Calculated properties

With DFT-HSE06, we obtain for S-site I (I_S) (site 2 of 2) in Sc₆Ge₂PS₃ (P1̄, no. 2) (1 in every 9 substituted) (remark: doubtful: it includes the strain energy of another functional's geometry) a ΔE_sub of 3.02 eV.